{"compound": "hydroxylated α-cristobalite SiO2(101) (single silanols, 4.9 OH/nm²)", "system": "O atom (in a molecule with no bond to the surface; bonded to C; one of 2 alike) of intact adsorbed CoCp(CO)2, coverage 0.61 × 10¹⁴ cm⁻²", "method": "r2SCAN ΔSCF on r2SCAN+rVV10 geometries", "remark": "its lab check passed, but had no case like this", "core-level O 1s binding energy (from the vacuum level of the adsorbate-free surface, calibrated to one measured line) [eV]": 539.42, "core-level O 1s binding-energy shift (relative to the substrate's own line) [eV]": 1.45, "initial-state part of the O 1s shift (relative to the substrate's own line) [eV]": 1.98, "final-state (screening) part of the O 1s shift (relative to the substrate's own line) [eV]": -0.53}
{"compound": "a-Al2O3 functionalized with OH at 7.2 groups/nm²", "system": "surface O atom (bonded to 3 Al; accepting an H bond from O; 2.9 Å below the adsorbate-free surface's top heavy atom) beside intact adsorbed Al(NMe2)3, coverage 0.90 × 10¹⁴ cm⁻²", "method": "PBEsol ΔSCF on r2SCAN+rVV10 geometries", "remark": "its lab check passed, but had no case like this; one small patch, and a learned potential made the glass; the surface is metastable, as it has a lower form; at best metastable, as a reacted form is lower; a bond of the surface opens", "core-level O 1s binding energy (from the vacuum level of the adsorbate-free surface, calibrated to one measured line) [eV]": 536.23, "core-level O 1s binding-energy shift (relative to the substrate's own line) [eV]": 0.18}
{"compound": "In2O3(111) (bixbyite, fluorinated, bridging F at 3.4 nm⁻²)", "system": "surface O atom (bonded to 3 In; 0.6 Å below the surface's top heavy atom; one of 9 alike)", "method": "PBEsol ΔSCF on r2SCAN+rVV10 geometries", "remark": "its lab check passed, but had no case like this", "core-level O 1s binding energy (from the vacuum level, calibrated to one measured line) [eV]": 535.45, "core-level O 1s binding-energy shift (relative to the substrate's own line) [eV]": -0.13}
{"compound": "hydroxylated monoclinic HfO2(-111) surface (2.3 terminal OH/nm², 2.3 bridging OH/nm²)", "system": "O atom (in C9H24HfN3O3; bonded to H and O; donating an H bond to O) of the adsorbed product of the step O-Hf(NEtMe)3* + O3 → O-Hf(NEtMe)2(NMeCHMe-OOOH)* (earlier: Hf(NEtMe)4 binds at O-H and loses NEtMe as HNEtMe), coverage 0.76 × 10¹⁴ cm⁻²", "method": "r2SCAN ΔSCF on r2SCAN+rVV10 geometries", "remark": "its lab check passed, but had no case like this; the product may have lower forms; less sure, as electrons probably drifted into a level that the hole pulls down", "core-level O 1s binding energy (from the vacuum level of the adsorbate-free surface, calibrated to one measured line) [eV]": 539.03, "core-level O 1s binding-energy shift (relative to the substrate's own line) [eV]": 3.83, "final-state (screening) part of the O 1s shift (relative to the substrate's own line) [eV]": 0.83}
{"compound": "a-InGaZnO4 functionalized with OH at 6.9 groups/nm²", "system": "surface O atom (bonded to H and Ga, and to Ti of the adsorbate; 0.9 Å below the adsorbate-free surface's top heavy atom) beside the adsorbed product of the step O-H* + TiCl4 → O-TiCl3* + HCl, coverage 0.86 × 10¹⁴ cm⁻²", "method": "HSE06 ΔSCF on r2SCAN+rVV10 geometries", "remark": "its lab check passed, but had no case like this; one small patch, and a learned potential made the glass; the surface is metastable, as it has a lower form; the product may have lower forms", "core-level O 1s binding energy (from the vacuum level of the adsorbate-free surface, calibrated to one measured line) [eV]": 537.08, "core-level O 1s binding-energy shift (relative to the substrate's own line) [eV]": 2.54}
{"compound": "hydroxylated monoclinic ZrO2(001), with 7.5 bridging OH per nm²", "system": "surface O atom (bonded to H and 2 Zr; donating an H bond to O; 0.7 Å below the surface's top heavy atom; one of 4 alike)", "method": "PBEsol ΔSCF on r2SCAN+rVV10 geometries", "remark": "its lab check passed, but had no case like this", "core-level O 1s binding energy (from the vacuum level, calibrated to one measured line) [eV]": 536.39, "core-level O 1s binding-energy shift (relative to the substrate's own line) [eV]": 1.26}
{"compound": "O-covered Mo(110) (0.50 ML, threefold sites, 2×1)", "system": "surface O atom (bonded to 3 Mo, and to Al of the adsorbate; 0.1 Å above the adsorbate-free surface's top heavy atom) beside intact adsorbed AlMe3, coverage 0.89 × 10¹⁴ cm⁻²", "method": "r2SCAN ΔSCF on r2SCAN+rVV10 geometries", "remark": "its lab check passed, but had no case like this; at best metastable, as a reacted form is lower", "core-level O 1s binding energy (from the Fermi level, calibrated to one measured line) [eV]": 530.79}
{"compound": "adsorbate-free W(110)", "system": "O atom (bonded to Mo, and to 2 W of the surface) of intact adsorbed MoO2Cl2, coverage 0.88 × 10¹⁴ cm⁻²", "method": "PBEsol ΔSCF on r2SCAN+rVV10 geometries", "remark": "its lab check passed, but had no case like this; partly dissociated, with a bond stretched by over 18%; at best metastable, as a reacted form is lower", "core-level O 1s binding energy (from the Fermi level, calibrated to one measured line) [eV]": 530.51}
{"compound": "TiN(001)/m-ZrO2(010)/TiN(001) (+5.5 O/nm²)", "system": "O atom (bonded to 1 Ti at 1.85 Å and 2 Zr at 2.11 to 2.29 Å; 1.1 Å from the defect's centre; 2.0 Å into the monoclinic ZrO2(010) from the electrode's outer plane) at an O vacancy (2.0 Å into the monoclinic ZrO2(010) from the electrode's outer plane) in a stack", "method": "PBEsol ΔSCF on r2SCAN geometries", "remark": "atoms' shifts narrowly missed their lab check; one small model of the interface; includes a wider rearrangement of the stack; atoms move off their sites; the defect has rebonded away from its first site; the oxide's binding energies are probably too high", "core-level O 1s binding energy (from the Fermi level, calibrated to one measured line) [eV]": 530.18}